Formula & Symmetry & Case & lab value & Functional & Result \\
\hline
ordered PbTi0.5Hf0.5O3 & Amm2, orthorhombic & external pressure of 6 GPa & - & GGA-PBEsol & longest O–X distance (X = first-shell neighbor) 2.048 Å; (V − V_0)/V_0 -4.012 % \\
PdNi & Pm-3m, cubic & - & - & MEAM (force field) & volume 13.1 Å³/atom \\
Al3As2Sb & P3m1, trigonal & +1% (0001) biaxial strain, out-of-plane dimension fixed & - & SevenNet-0+D3(BJ) (machine-learned potential) & lowest Γ-point phonon frequency excluding acoustic modes (imaginary reported as negative) 28.67 cm-1 \\
Mg5CdO6 & C2/m, monoclinic & +1.5% biaxial strain parallel to (001) & - & MS2 & volume 10.2 Å³/atom \\
Al3P2As & P3m1, trigonal & -1.5% axial strain in the [0001] direction & - & LDA & computed minimum vertical band gap 2.366 eV \\
indium(III) fluoride (InF3) & Pnma, orthorhombic & - & InF3 (R-3c): band gap = 8.2 eV & HSE06@PBE & computed minimum vertical band gap 5.410 eV \\
SrCrBO4 & Ccc2, orthorhombic & - & - & PBE+U & net spin moment 0.43 μB per atom \\
NbTeF2 & P4/mmm, tetragonal & - & - & SevenNet-l3i5 (machine-learned potential) & modulus of rigidity (Hill average) 34.26 GPa; modulus of elasticity (Hill average) 90.43 GPa; C11 215.2 GPa; C12 19.58 GPa; C13 7.50 GPa; C33 253.0 GPa \\
HfSnS4 & P2/m & +3% biaxial strain in the (100) plane & - & HSE06 & computed E_g 0.17 eV \\
Li5PS4Cl2 & Amm2, orthorhombic & +0.5% biaxial strain parallel to (001) & - & GGA-PBE & electron effective mass m* 1.28 m₀ \\
WRu3 & Pm-3m, cubic & - & - & GGA-PBE & volume 14.3 Å³/atom \\
cadmium metastannate (CdSnO3) & R32, rhombohedral & - & CdSnO3 (perovskite type, Pnma): density = 7.615 g/cm³ (X-ray cell volume) & GGA-PBEsol & a-axis length 5.581 Å; unit-cell edge length c 14.42 Å; theoretical density 7.151 g cm⁻³; mean distance to the closest neighbouring atom 2.115 Å; shortest Sn–neighbor distance in the first coordination shell 2.071 Å; longest Sn–X distance (X = first-shell neighbor) 2.133 Å \\
TiMoN2 & P-6m2 & - & - & r²SCAN & DOS within ~0.2 eV of E_F 0.293 states/eV per atom; mean Fermi velocity ⟨v_F⟩ 2.216 10⁵ m/s \\
cubic calcium hafnate & - & - & - & r²SCAN & volume 13.5 Å³/atom \\
CaZrNi6Si4 & P6/mmm & - & - & MACE-MPA-0 (machine-learned potential) & C44 83.99 GPa \\
Li8HfO6 & R-3, rhombohedral & - & - & SevenNet-0 (machine-learned potential) & volume 9.1 Å³/atom \\